wurtzite-phase AlN(0001) layer between two copper (001) contacts held at the same potential, 8 cation planes thick, fcc Cu strained to fit the film, abrupt single-domain model, at the interface that the polarization points toward | r2SCAN+rVV10 (remark: not checked against measurements; the electrode is strained by up to 6.4%) | 2D density of Al(film)···Cu(electrode) close contacts 31.2 per nm² | shortest Al(film)–Cu(electrode) distance 2.58 Å | average Al–Cu contact length (Al in the film, Cu in the electrode) 2.73 Å